Computed values

amorphous 3:1:1 indium-gallium-zinc oxide, O atom (bonded to 4 In; 3.21 Å from the defect) at an O vacancy (charge 0; the missing O was bonded to 4 In; nearest metals In at 1.9 Å, In at 2.3 Å, In at 2.6 Å, In at 2.6 Å and In at 2.8 Å) by DFT (r2SCAN) (remark: not checked against measurements; a learned potential made the glass; it may ionize in a larger cell; with the core hole its sign may differ) → initial-state O 1s core-level shift (CLS) from the mean O binding energy in the defect-free film -0.13 eV, initial-state oxygen 1s core-electron binding energy minus that of the same atom without the defect -0.09 eV
transition state of F penetration into the stepped Mo(321) surface, most weakly held atom of an adsorbed F layer, 10.8 atoms per nm² (6 per cell), remainder left on the surface, between the shallow (≤ 2.15 Å) and deeper (2.15–4.3 Å) minima, both lowest-energy sites by rev-vdW-DF2 → max. host atom displacement (combined effect of all F in the cell) 0.50 Å, total strain energy of the substrate in the simulation cell, arising from all its F atoms 3.10 eV
bare Rh(111), C atom (in C5H5Co; bonded to H, 2 C and Co; one of 5 alike) of the adsorbed product of the step Co(C5H5)(CO)* → Co(C5H5)* + CO* (earlier: CoCp(CO)2 dissociates at its bond to CO), coverage 1.01 per nm² by RPBE ΔSCF on r2SCAN+rVV10 geometries (remark: its lab check passed, but had no case like this; may be in another magnetic state; the product may have lower forms) → BE(C 1s) relative to the Fermi edge with single-line experimental calibration 283.95 eV
cubic Y2O3 (Ia-3), migration of the Au interstitial, path: the lowest for long-range travel, charge -1 by hybrid DFT (HSE06) (remark: a rival form or path lies close; not checked against measurements) → activation volume for migration (positive when the barrier increases with pressure) -3.1 Å^3, dE_m/dε for in-plane biaxial strain, (001) plane (ε > 0 in tension, min. over orientations) -31 meV/%, dE_m/dε for in-plane biaxial strain, (001) plane (ε > 0 in tension, max. over orientations) 144 meV/%, min. dE_m/dε over orientations (uniaxial stress ∥ [110], tensile ε > 0) -65 meV/%, max. dE_m/dε over orientations (uniaxial stress ∥ [110], tensile ε > 0) 88 meV/%
product complex for the gas-phase ligand-exchange reaction RhH2Cl + SiH4 → RhH3 + SiH3Cl, singlet state by ωB97X-D3(BJ) → entropy difference ΔS vs. free reactants (298 K, 1 bar) -150.1 J/(mol K), length of the additional Rh-Si bond between the two reactants 2.27 Å, Rh-Si MBO (additional reactant–reactant bond) 0.73, length of the additional Rh-H bond between the two reactants 1.89 Å, Rh-H MBO (additional reactant–reactant bond) 0.26, net Hirshfeld charge on the first reactant moiety -0.10 e
clean monoclinic HfO2(-111) surface, Si atom (in C3H9Si; bonded to 3 C, and to O of the surface) of reacted SiMe3F (split into C3H9Si (on O) and F (on Hf)), adsorption density 0.76 nm⁻² by r2SCAN ΔSCF on r2SCAN+rVV10 geometries (remark: not checked against measurements; other products may be lower) → core-level Si 2p3/2 binding-energy shift (relative to Si bonded to F and 3 C in gaseous SiMe3F) -0.96 eV, initial-state part of the Si 2p3/2 shift (relative to Si bonded to F and 3 C in gaseous SiMe3F) 0.37 eV, final-state (screening) part of the Si 2p3/2 shift (relative to Si bonded to F and 3 C in gaseous SiMe3F) -1.33 eV
the reaction Hf(MeCp)2(NH2)* + H* → Hf(MeCp)(NH2)* + MeCpH* on Hf/N-terminated HfN(100), MeCpH: 1-methylcyclopentadiene by harmonic transition-state theory on RPBE//rev-vdW-DF2 (remark: the saddle is only one stage's, and another may be higher; DFT didn't follow the whole path) → base-10 logarithm of the per-site forward rate constant in s⁻¹ at 200 °C and unit coverages 2.4, base-10 logarithm of the per-site forward rate constant in s⁻¹ at 300 °C and unit coverages 4.2, base-10 logarithm of the per-site forward rate constant in s⁻¹ at 400 °C and unit coverages 5.6, log10 of the reverse rate constant in s⁻¹ at 300 °C, per site at unit coverages 3.1
(OH + H)/Ge(100)-(2×1) (one pair per dimer, all OH on one side of the row), surface O atom (bonded to Ge, and to Ti of the adsorbate; level with the adsorbate-free surface's top heavy atom) beside the adsorbed product of the step O-H* + Ti(NMe2)4 → O-Ti(NMe2)3* + HNMe2, adsorption density 0.78 nm⁻² by r2SCAN+rVV10 (remark: the product may have lower forms) → bonded O–Ge distance 1.77 Å, O–Ti bond length to the adsorbate 1.82 Å